Simulation summary

Compound	Space group	Case	Theory	Remark	Donor level (+/0) above Ev [eV]	Donor ionization energy (+/0) [eV]	Acceptor ionization energy (0/-) [eV]	Acceptor level (0/-) below Ec [eV]
monoclinic KGeH₃	#11	H vacancy (V_H)	HSE06 hybrid DFT	From another starting structure this defect rearranged the whole cell, so a lower form exists, its energies are upper limits, and its levels may be wrong	0.93	2.18	2.25	0.86